Simulation summary

Task: estimate the HSE06 result for Si-site Au in 4H-SiC (ground-state structure at each charge state q) (remark: not checked against measurements).
Answer: transition level above valence band (+1/0) 0.56 eV, pressure coefficient of the transition level's height above the valence band (+1/0) 5 meV/GPa and pressure coefficient of the transition level's depth below the conduction band (+1/0) -2 meV/GPa

Task: estimate the HISS result for a missing O atom paired with O-site F in monoclinic HfO2 [P2_1/c, no. 14] (4-fold Hf-coordinated O site (mean distance 2.20 Å) and 3-fold Hf-coordinated O site (mean distance 2.08 Å), total magnetic moment 0 μB for q = -1 and 1 μB for q = -2) (remark: a lower electronic state was found; from an extrapolated curve; such barriers missed their lab check, and real ones can be far lower).
Answer: Marcus capture barrier (electron capture at charge -1) 0.12 eV

Q: What does rev-vdW-DF2 give for an ordered monolayer of the phosphonic acid C10H6F17O3P (R-PO(OH)2 → RPO3H* + ½ H2, R = 1H,1H,2H,2H-perfluorodecyl) on bare Cu(100) (remark: this kind of calculation missed its lab check)?
A: The packing density with the lowest energy per molecule (out of 2.25, 2.63 and 3.16) is 2.63 molecules/nm².

Q: What does r2SCAN with semicore states give for an O atom (bonded to 3 In and 1 Zn at 1.99 to 2.43 Å) in low-density a-InGaZnO4 model with ρ = 5.53 g·cm⁻³ (pristine structure from quench run 6) (remark: such values missed their lab check; a learned potential made the glass)?
A: The quadrupole coupling C_Q of ¹⁷O is 2.03 MHz.

Q: What does r2SCAN-D4//ωB97X-D3(BJ) give for gaseous AlHCl (name: chlorohydridoaluminium)?
A: The adiabatic ionization energy is 7.59 eV.

Task: estimate the transition-state theory on r2SCAN+rVV10 result for a single Mo adatom on Al(110) (remark: this method missed its lab check on barriers; the adatom is metastable, as it's lower once it enters or rearranges the surface; the prefactor is assumed, and may be tenfold off).
Answer: rate per path of hopping in the easiest direction (25 °C) 2.6e+10 s⁻¹ and rate per path of hopping in the easiest direction (100 °C) 7.4e+10 s⁻¹

Task: estimate the BEEF-vdW on rescaled rev-vdW-DF2 geometries result for a substitutional F impurity at a lattice site 2.1 Å beneath the (0001) surface of Ru (remark: the same calculation in rev-vdW-DF2 missed its lab check on pure metals).
Answer: substitution energy (F taken from gaseous HF minus ½ H2, Ru returned to solid Ru) 4.31 eV and segregation energy (from the like site 4.2 Å deep, negative if this site is favored) 0.04 eV

Q: What does r2SCAN on r2SCAN+rVV10 geometries give for one CO molecule in borophosphosilicate glass with a 3:2:14 molar ratio of boron to phosphorus to silicon (model composition Si28B6P4O75) (bottleneck of one cell, d(center–nearest atom) = 1.85 Å in the unperturbed host, guest–host d_min = 2.43 Å for C···O) (remark: not checked against measurements; the glass is a bond-switching model; what the saddle joins is unconfirmed; the top is approximate, as no saddle converged)?
A: The barrier to permeation (highest point of the easiest path through the glass, relative to the free gas) is 1.54 eV and the barrier to diffusion (highest point of the easiest path through the glass, relative to the lowest site) is 1.64 eV.

Task: estimate the HSE06 on r2SCAN geometries result for a Zn atom (neighbours O at 1.91, 1.93, 2.05 and 2.08 Å; nearest metal Zn at 2.92 Å; 4.96 Å from the defect) at an O vacancy holding one H (charge 0; as H on metal; the missing O was bonded to 2 Ga and 2 Zn; nearest metals Ga at 1.8 Å, Zn at 2.6 Å, Zn at 2.8 Å, Zn at 3.3 Å and Ga at 3.4 Å) in amorphous oxide of Ga and Zn in the atomic ratio 1:2 (remark: not checked against measurements; a learned potential made the glass; the isotropic part lacks core polarization; this form is never the stable one in HSE06).
Answer: isotropic ⁶⁷Zn hyperfine coupling -7.7 MHz, principal ⁶⁷Zn hyperfine value (smallest in size) -7.1 MHz, principal ⁶⁷Zn hyperfine value (middle in size) -7.7 MHz and principal ⁶⁷Zn hyperfine value (largest in size) -8.1 MHz

Q: What does PBEsol give for hexagonal Ni12Ca2As7 [P-6, no. 174] (r2SCAN lattice parameters and atomic positions)?
A: The ballistic conductance per area (across the (0001) plane) is 0.606 ×10¹⁵ S/m², the ballistic conductance per area (across the (10-10) plane) is 0.316 ×10¹⁵ S/m², the ballistic conductance per area (across the (11-20) plane) is 0.313 ×10¹⁵ S/m² and the ballistic conductance per area (across the (10-11) plane) is 0.566 ×10¹⁵ S/m².

Task: estimate the r2SCAN-D4/SMD//B3LYP-D4 result for the transformation of Zr(OH)3(OZr(OH)3) into Zr(OH)3(OS(O)2(OH)) by aqueous H2SO4 with release of Zr(OH)4 (1 mol dm⁻³ in pure water, undissociated forms, no explicit solvent) (remark: checked against only a few measurements).
Answer: Gibbs energy of reaction at 25 °C -27.6 kJ/mol

Task: estimate the rev-vdW-DF2 result for Al(EtCp)(CH3) adsorbed on Al/Ir-terminated IrAl(110).
Answer: shortest bond from adsorbate Al to surface Ir 2.53 Å, shortest bond from adsorbate Al to surface Al 2.58 Å, shortest bond from adsorbate C to surface Ir 2.21 Å, shortest bond from adsorbate C to surface Al 2.26 Å, longest Al-C bond length within the adsorbate 2.22 Å and longest C-C bond length within the adsorbate 1.53 Å

Task: estimate the optB88-vdW//PBE0-D3(BJ) result for the gas-phase reaction Mo(CH2CHCH2)Cp(CO)2 → Mo(CH2CHCH2)Cp(CO) + CO (remark: the same calculation in ωB97M-V missed its lab check; a ground state's spin is unsure).
Answer: reaction enthalpy at 298 K 220.9 kJ/mol

Q: What does CCSD(T)//PBE0-D3(BJ) give for the gas-phase reaction HfCl3(NHMe) → HfCl3 + NHMe (remark: not checked against measurements)?
A: The bond dissociation enthalpy at 298 K is 425.9 kJ/mol.

Task: estimate the r2SCAN + T-matrix and Boltzmann transport result for Al-site Fe in AlN (1 × 10^20 defects per cm^3, each with charge -1 and 4 unpaired electrons, no scattering by free carriers, mean over crystal directions) (remark: this method missed its lab check on dopants that give free carriers; the defect's scattering is probably a little low; leaves out scattering by the defect's spin or reorientation).
Answer: lattice thermal conductivity at 300 K (free paths limited by boundaries to 20 nm) 29.0 W/(m K), lattice thermal conductivity at 300 K (free paths limited by boundaries to 100 nm) 59.6 W/(m K) and lattice thermal conductivity at 300 K (free paths limited by boundaries to 1000 nm) 95.4 W/(m K)

Q: What does scalar-relativistic r2SCAN give for a neutral Ni atom interacting with a neutral Br atom in vacuum (head-on approach along the lowest potential curve found, at the stated c.m. energy) (remark: not checked against measurements)?
A: The distance of closest approach (at 1 eV) is 1.638 Å, the distance of closest approach (at 3 eV) is 1.571 Å, the distance of closest approach (at 10 eV) is 1.429 Å, the distance of closest approach (at 30 eV) is 1.237 Å, the distance of closest approach (at 100 eV) is 0.998 Å and the distance of closest approach (at 300 eV) is 0.794 Å.

Task: estimate the r²SCAN result for an O atom (neighbours Ga at 1.89 Å (which has 5 O), Zn at 1.94 Å (4 O), Zn at 1.94 Å (4 O); 3.45 Å from the defect) at interstitial H (charge -1; as H on metal; nearest metals Zn at 1.6 Å, In at 2.1 Å, Zn at 2.5 Å, Ga at 2.5 Å and Zn at 3.2 Å) in amorphous In-Ga-Zn-O (In:Ga:Zn = 2:1:2) (remark: not checked against measurements; a learned potential made the glass; usually not the lowest form at this charge; includes a lasting rearrangement of the glass; without the cell's charged background, about 0.2 eV higher per unit of positive charge; with the core hole its sign may differ).
Answer: initial-state O 1s binding-energy shift (relative to its element's mean in the defect-free film) -0.22 eV and initial-state O 1s binding-energy shift (relative to the same atom without the defect) -0.42 eV

Task: estimate the r2SCAN ΔSCF on r2SCAN+rVV10 geometries result for a C atom (bonded to H and 2 C; one of 3 alike) of intact adsorbed pyridine on (100)-oriented Si0.5Ge0.5 with a bare surface (tilted dimers, p(2×2) superstructure) (surface coverage 0.82 nm⁻²) (remark: one random arrangement of the alloy; less sure, as electrons probably drifted into a level that the hole pulls down).
Answer: core-level C 1s binding energy (from the vacuum level of the adsorbate-free surface, calibrated to one measured line) 290.44 eV

Task: estimate the CCSD(T)//ωB97X-D3(BJ) result for gaseous NbH3 (name: niobium trihydride) (remark: not checked against measurements).
Answer: anion vertical detachment energy 1.47 eV

Task: estimate the r2SCAN+rVV10 result for single Au atom on freestanding 1T-HfSe2 monolayer with one Se vacancy in the top Se layer (at the transition state for crossing the sheet).
Answer: height above the sheet's mid-plane -2.54 Å, Bader charge of Au -0.13 e, shortest Au-Se distance 2.44 Å, shortest Au-Hf distance 2.68 Å and deformation energy of the sheet 1.23 eV

Q: What does r2SCAN + harmonic transition-state theory give for a regular indium–oxygen bond near the interface of amorphous SiO2 deposited on amorphous InGaZnO4 (model 2) (0.4 Å into the amorphous SiO2 from interface 1, total charge 0, reaction: In-O + H2O → In-OH + H-O) (remark: one path at one site in one model; the bonds that change differ from those named; an end point may not be fully relaxed; the path dips below its end; only H's modes are counted, with one too many at the saddle; no tunnelling; not checked against measurements)?
A: The kinetic isotope effect on the reverse rate, hydrogen over deuterium (at 125 °C) is 1.2 and the kinetic isotope effect on the reverse rate, hydrogen over deuterium (at 400 °C) is 1.1.

Task: estimate the RPBE ΔSCF on r2SCAN+rVV10 geometries result for an F atom (bonded to W; F-W 1.87 Å) of intact adsorbed WF6 on pristine NiSi(010) in the Pnma setting with b as the smallest lattice parameter (surface coverage 0.89 nm⁻²) (remark: not checked against measurements; the thin slab distorts; the surface is metastable, as it has a lower form; partly dissociated, with a bond stretched by over 18%; at best metastable, as a reacted form is lower).
Answer: core-level F 1s binding-energy shift (relative to F bonded to W in gaseous WF6, after adding the adsorbate-free surface's work function) -4.39 eV

Task: estimate the HISS result for interstitial C in beta-Ga2O3 [C2/m] (net spin 1 μB at charge -1 and 0 μB at charge -2) (remark: such values missed their lab check).
Answer: vertical photoionization energy (electron release from charge -2) 2.29 eV

Task: estimate the ωB97M-V//ωB97X-D3(BJ) result for gaseous SiH(NEt2) (name: (diethylamido)hydridosilicon).
Answer: Si 3p share of the orbital emptied by vertical ionization 52 %, Si 3s share of the orbital emptied by vertical ionization 26 %, H 1s share of the orbital emptied by vertical ionization 14 % and root-mean-square radius of the orbital emptied by vertical ionization 1.6 Å